Calculated properties

r2SCAN predicts that CuCrO2 in R-3m has a D_calc of 5.66 g cm⁻³, a decomposition energy (negative if stable) of -47 meV atom⁻¹ and a cohesive energy (E_coh) of 5.03 eV/atom.
r²SCAN+rVV10 gives HgTiTeO6(0001) in P312 a semilocal ionization energy of 7.12 eV and a semi-local DFT electron affinity (EA) of 5.44 eV.
r2SCAN gives Bi2TiTeO8 in P-1 an atomic volume of 12.8 Å³ per atom.
r2SCAN predicts that TaNbV16N18 in Amm2 has a net magnetic moment μ of 0.00 Bohr magnetons per atom.